Simulation summary

1. rhombohedral ordered PbS₀.₂Se₀.₄Te₀.₄ (R3m): HISS theoretical smallest direct gap 1.064 eV, hole mass (harmonic mean over directions) 0.131 m_e
2. tetragonal AuGaS₂ (I4̄2d): rSCAN theoretical band gap 0.34 eV
3. hexagonal YZn₃Al₂ (P6/mmm): DFT-LDA density of states within about 0.2 eV of the Fermi level 0.470 states/eV per atom
4. tetragonal SrCo₂Si₂ (I4/mmm), fixed SrCo₂Ge₂ cell: SevenNet-l3i5 (machine-learned potential) (remark: without LO-TO splitting) highest zone-center phonon 348 cm-1
5. tetragonal HfNb₂Al (P4/mmm): HSE06 hybrid DFT elastic constant C13 86.00 GPa, elastic constant C33 228.2 GPa, elastic constant C44 79.67 GPa, Poisson's ratio (Hill average) 0.270
6. TaV2SiC4 (P3m1), +2% biaxial strain in the (10-10) plane, other dimensions held: HSE06 hybrid DFT theoretical band gap 0.00 eV
7. cubic MgSc₂Ga (Fm3̄m): TPSS density of states within about 0.2 eV of the Fermi level 0.699 states/eV per atom, mean Fermi velocity 2.746 10⁵ m/s
8. CaAgRhH6 (F-43m): DFT (PBEsol) bulk modulus 65 GPa
9. SrRu2GeAs (I4mm): HSE06 hybrid DFT density of states within about 0.2 eV of the Fermi level 0.371 states/eV per atom, shear modulus (Hill average) 67.88 GPa, Young's modulus (Hill average) 162.9 GPa, elastic constant C11 228.9 GPa, elastic constant C12 65.71 GPa, elastic constant C13 44.81 GPa
10. BaEu4Sc (P4/mmm): r2SCAN meta-GGA density of states within about 0.2 eV of the Fermi level 1.242 states/eV per atom, spin polarisation near the Fermi level 36.89 %, shear modulus (Hill average) 8.26 GPa, Young's modulus (Hill average) 20.86 GPa, elastic constant C11 21.77 GPa, elastic constant C12 8.01 GPa
11. orthorhombic AcBr₂I (Cmcm): DFT (PBEsol) theoretical band gap 2.71 eV
12. tetragonal LaTeSe₂O (P4/nmm): LDA (VWN) density of states within about 0.2 eV of the Fermi level 0.155 states/eV per atom
13. TaNi2Ga (Fm-3m): PET-OMAD-S (machine-learned potential) bulk modulus 198 GPa
14. orthorhombic SrMg₂Se₃ (Immm): optB86b-vdW formation energy -1.52 eV/atom
15. rhombohedral SrCa₂TeO₆ (R3̄): optPBE-vdW lowest optical phonon at the zone centre (negative if imaginary) 139.5 cm⁻¹
16. rhombohedral Ti₂CrN (R3̄m), fixed Zr₂CrN cell: DFT-LDA density of states within about 0.2 eV of the Fermi level 1.296 states/eV per atom, mean Fermi velocity 1.648 10⁵ m/s, spin polarisation near the Fermi level -0.64 %, largest spin moment on one atom 3.572 μB
17. hexagonal La₂Pd₂GeAs (P6̄m2): PET-OMAD-S (machine-learned potential) bulk modulus 91 GPa
18. tetragonal Lu₂ZrInO (P4/mmm): WC density of states within about 0.2 eV of the Fermi level 0.648 states/eV per atom
19. TiMnNiAl (F-43m): PET-OMat-S (machine-learned potential) volume 12.6 Å³/atom
20. B1 barium oxide, +0.5% equibiaxial strain in (001): PET-OMat-S (machine-learned potential) energy relative to the unstrained cell 0.436 meV/atom, mean in-plane stress, positive in tension 0.622 GPa
21. PbHg2MgTe2S2 (C2): r2SCAN meta-GGA elastic Debye temperature 124.7 K
22. hexagonal BaAl₂Sn₃ (P6/mmm), fixed BaGa₂Sn₃ cell: HISS+SOC theoretical band gap 0.00 eV
23. InSn7 (I-42m): HSE06 hybrid DFT lowest optical phonon at the zone centre (negative if imaginary) 27.37 cm⁻¹
24. Mg3ZnS2Se2 (R3m): r2SCAN meta-GGA formation energy -1.37 eV/atom
25. Ge3PO4F3 (P1): DFT (PBEsol) theoretical smallest direct gap 4.462 eV
26. MgCdHg2Te4 (Pm): DFT (PBEsol) volume 34.1 Å³/atom
27. B2PSb (C2/m): RPA@r2SCAN (remark: doubtful: it includes the strain energy of another functional's geometry) formation energy 0.87 eV/atom
28. monoclinic Li₅NbO₅ (C2/m): CAM-B3LYP volume 9.6 Å³/atom
29. tetragonal ordered Ta₀.₅Nb₀.₅Co₃Al₂ (I4/mmm), -2.25% (001) biaxial strain, out-of-plane dimension fixed: DFT (PBEsol) density of states within about 0.4 eV of the Fermi level 0.521 states/eV per atom, energy relative to the unstrained cell 19.44 meV/atom, mean in-plane stress, positive in tension -12.12 GPa
30. orthorhombic Na₃TlI₄ (Cmmm): DFT-LDA electron effective mass 0.42 m_e
31. Y2CuAgSn (Pm): HSE06 hybrid DFT volume 22.7 Å³/atom
32. hexagonal K₂NaBi (P6₃/mmc), -3% (0001) biaxial strain, out-of-plane dimension fixed: optB88-vdW (remark: doubtful: the gap is so narrow that the bands may be crossed or inverted) theoretical band gap 0.08 eV